DFT results

MgTiTeO6 in P312 / r²SCAN+U / ρ 4.87 g/cm^3
Be5P4F10 in P-4m2 / r²SCAN+rVV10 / ρ 2.17 g/cm^3 / energy relative to competing phases 61 meV atom⁻¹ / cohesion energy 4.96 eV/atom
Al4GeAs2Se in I-4 / r²SCAN / ρ 3.65 g/cm^3 / energy relative to competing phases 12 meV atom⁻¹ / cohesion energy 3.84 eV/atom
Ba3BiAu3F3 in R-3m / optB86b-vdW / ρ 7.99 g/cm^3 / energy relative to competing phases 197 meV atom⁻¹ / DOS at EF 0.12 per eV per atom
K6NaCaSc(CN2)6 in R3m / r²SCAN / ρ 2.32 g/cm^3 / energy relative to competing phases -4 meV atom⁻¹ / cohesion energy 5.03 eV/atom
Y4Cr2TaSbO14 in C2/m / r²SCAN+U / ρ 6.18 g/cm^3 / energy relative to competing phases 25 meV atom⁻¹
Os4AlSi3 in Im-3m / PBEsol / ρ 14.20 g/cm^3 / energy relative to competing phases 18 meV atom⁻¹ / DOS at EF 0.33 per eV per atom
LiRuO2 in Fd-3m / SCAN / ρ 6.36 g/cm^3 / DOS at EF 0.24 per eV per atom
Bi12WMo3Te2O36 in P1 / r²SCAN / ρ 8.60 g/cm^3 / energy relative to competing phases 18 meV atom⁻¹
RhNbO4 in I41md / r²SCAN / ρ 6.41 g/cm^3 / energy relative to competing phases 12 meV atom⁻¹ / cohesion energy 5.92 eV/atom
Ba2CuO3 in Immm / r²SCAN+U / ρ 6.27 g/cm^3 / energy relative to competing phases -24 meV atom⁻¹
Ni2Be11 in I-43m / r²SCAN / ρ 3.32 g/cm^3 / cohesion energy 4.16 eV/atom / DOS at EF 0.097 per eV per atom
Al20Si4P15 in Pmma / PBEsol / ρ 2.30 g/cm^3 / energy relative to competing phases 79 meV atom⁻¹ / DOS at EF 0.13 per eV per atom
spinel ZnGa2O4 in Fd-3m / r²SCAN / ρ 6.18 g/cm^3 / energy relative to competing phases -54 meV atom⁻¹ / cohesion energy 4.66 eV/atom [lab value: density = 6.17 g/cm³ (spinel, single crystal)]
Na4Li2GeSbS2 in I4/mmm / vdW-DF3-opt2 / ρ 2.93 g/cm^3 / energy relative to competing phases 120 meV atom⁻¹ / DOS at EF 0.16 per eV per atom
Ge5Se2 in Cmmm / r²SCAN+rVV10 / ρ 4.79 g/cm^3 / energy relative to competing phases 129 meV atom⁻¹ / cohesion energy 3.68 eV/atom / DOS at EF 0.07 per eV per atom
Rb2Si4O9 in P63/m / r²SCAN / ρ 3.77 g/cm^3 / energy relative to competing phases 6 meV atom⁻¹ / cohesion energy 5.90 eV/atom [lab value: Rb2Si4O9 (amorphous): density = 2.862 g/cm³]
Cs4Mg2CdZn3Te8 in C2 / r²SCAN / ρ 4.79 g/cm^3 / energy relative to competing phases 0 meV atom⁻¹ / cohesion energy 2.65 eV/atom
Mg2Ir in I4/mmm / rev-vdW-DF2 / ρ 8.04 g/cm^3 / energy relative to competing phases 23 meV atom⁻¹ / DOS at EF 0.31 per eV per atom
TlGeTe2 in P21/c / r²SCAN / ρ 5.96 g/cm^3 / energy relative to competing phases 8 meV atom⁻¹ / cohesion energy 2.83 eV/atom
scheelite-type RbTcO4 / r²SCAN / ρ 3.67 g/cm^3 / energy relative to competing phases -154 meV atom⁻¹ / cohesion energy 4.91 eV/atom
FeAl2(PO4)3 in R-3c / r²SCAN+U / ρ 3.30 g/cm^3
Fe3Co2Rh3 in R-3m / r²SCAN / ρ 9.60 g/cm^3 / energy relative to competing phases 29 meV atom⁻¹ / cohesion energy 5.12 eV/atom / DOS at EF 0.55 per eV per atom
MnCd2In4Pb2 in C2/m / r²SCAN / ρ 8.34 g/cm^3 / energy relative to competing phases 85 meV atom⁻¹ / cohesion energy 2.23 eV/atom / DOS at EF 0.43 per eV per atom